DFT results

Q: What does SevenNet-0 (machine-learned potential) give for tetragonal Ba4MgZn (P4/mmm, tetragonal)?
A: The elastic constant C44 is 4.49 GPa, the Poisson's ratio (Hill average) is 0.299, the longitudinal speed of sound in a polycrystal is 2.341 km/s, the transverse speed of sound in a polycrystal is 1.253 km/s and the elastic Debye temperature is 116.4 K.